With r²SCAN, we obtain for double perovskite SFMO in No. 87 an a-axis lattice constant of 5.558 Å, a c lattice constant of 7.933 Å, a ρ of 5.733 g/cc, an average nearest-neighbour interatomic distance of 2.086 Å and a shortest interatomic distance of 1.938 Å. Experiment gives Sr2FeMoO6 (I4/m) a = 5.571, c = 7.896 Å (tetragonal double perovskite, polycrystal, X-ray Rietveld refinement) and a density of 5714 kg/m³ (tetragonal double perovskite).

Calculations on Hg at the In position in Ti6MnIn2 in No. 189 (on 1 of 6 sublattice sites) with r²SCAN yield an a-axis lattice constant of 7.665 Å, a c lattice constant of 3.126 Å, an average distance from the dopant site to its 11 nearest neighbors of 2.960 Å and a ΔV/V (per-atom volumes) of -0.302 %.

With GGA-PBEsol, we obtain for Cr substituting for Co in Na2CoSe2 in Ibam (1 in 6) (remark: not the ground state) an a-axis lattice constant of 6.421 Å, a lattice parameter b of 11.87 Å, a c lattice constant of 5.693 Å, an average distance from the dopant site to its 4 nearest neighbors of 2.318 Å and a ΔV/V (per-atom volumes) of -0.313 %.

With r²SCAN, we obtain for HfNbTi3C5 in No. 107 an a-axis lattice constant of 3.142 Å, a c lattice constant of 22.07 Å, a ρ of 7.245 g/cc, an average nearest-neighbour interatomic distance of 2.155 Å and a shortest interatomic distance of 2.112 Å.

With r²SCAN, we obtain for Sr2MgIr3Sb4 in No. 21 an a-axis lattice constant of 6.510 Å, a lattice parameter b of 6.512 Å and a c lattice constant of 10.91 Å.

Calculations on Pb substituting for Cu in SrCuAs in P63/mmc (1 in 8) with r²SCAN yield an a-axis lattice constant of 4.287 Å, a c lattice constant of 8.820 Å, an average distance from the dopant site to its 3 nearest neighbors of 2.785 Å and a ΔV/V (per-atom volumes) of 4.922 %.

With r²SCAN, we obtain for As at the Ir position in L10 VIr (on 1 of 16 sublattice sites) an a-axis lattice constant of 2.718 Å, a c lattice constant of 3.696 Å, an average distance from the dopant site to its 12 nearest neighbors of 2.721 Å and a ΔV/V (per-atom volumes) of 0.078 %.

With r²SCAN, we obtain for Cs2BaCd2Te4 in No. 12 an a-axis lattice constant of 18.38 Å, a lattice parameter b of 4.804 Å, a c lattice constant of 9.241 Å, a ρ of 4.935 g/cc, an average nearest-neighbour interatomic distance of 3.142 Å and a β angle of the conventional unit cell of 110.1 degrees.

Calculations on Rh at the Sc position (8-fold site) in Sc5Si3 in No. 193 (on 1 of 20 sublattice sites) with GGA-PBEsol yield an a-axis lattice constant of 7.792 Å, a c lattice constant of 5.645 Å, an average distance from the dopant site to its 8 nearest neighbors of 2.659 Å and a ΔV/V (per-atom volumes) of -2.699 %.

With GGA-PBEsol, we obtain for PtPbAsO6 in No. 149 an a-axis lattice constant of 5.094 Å and a c lattice constant of 5.080 Å.

Calculations on LaScPd6 in P4/mmm with r²SCAN yield an a-axis lattice constant of 4.099 Å and a c lattice constant of 8.146 Å.

With r²SCAN, we obtain for Hf at the Zr position in ZrTa3Nb4 in No. 123 (on 1 of 4 sublattice sites) an a-axis lattice constant of 4.706 Å, a c lattice constant of 6.696 Å, an average distance from the dopant site to its 8 nearest neighbors of 2.924 Å and a ΔV/V (per-atom volumes) of -0.081 %.